Pt-Pd compound Pt$_8$Pd, (110) surface slab, slab thickness ca. 12 Å, Miller indices {100} in the underlying cubic lattice, Ni substitution at the outermost Pt positions by HSE12s => calculated band gap 0.00 eV
silver tin fluoride AgSnF$_6$ (#2), neutral Ag vacancy (VAg), vs. pure elements, 32 atoms/cell by DFT-LDA (remark: doubtful: it includes the strain energy of another functional's geometry) => formation energy 4.05 eV
Ca2CoTeO6 (P21/c), (010) surface, 8.4 Å film by SevenNet-0 (machine-learned potential) => surface energy 1.01 J/m²
ZnGaNO (Pmc21) by HSE06 hybrid DFT => calculated band gap 2.67 eV
yttrium tantalum platinum germanide Y$_2$TaPt$_4$Ge$_3$ (#21), Cu at the Pt position (CuPt) (site 3 of 3), 1 of 12 replaced by PET-OMat-S (machine-learned potential) => substitution energy 1.57 eV
V-Pd-Ga compound VPd$_{14}$Ga (#123), neutral Pd vacancy (Vac$_\text{Pd}$) (site 3 of 5), cell size N$_{atoms}$ = 32 by BEEF-vdW => density of states within about 0.4 eV of the Fermi level 1.180 states/eV per atom, spin polarisation near the Fermi level 13.87 %, net spin moment of the cell 1.779 μB, largest spin moment on one atom 1.072 μB
magnesium copper indium sulfide Mg$_2$CuInS$_4$ (#121) by DFT (PBEsol) => formation energy -0.96 eV per atom
Hf$_3$Ti$_2$C$_2$N$_3$(010) (#44), 6.7 Å slab by DFT-LDA (remark: doubtful: it includes the strain energy of another functional's geometry) => surface energy 1.99 J/m²